crystal, symmetry, method, cell volume per atom [Å^3/atom]
orthorhombic Nb4Cu intermetallic, Fmmm, DFT-HSE06, 16.7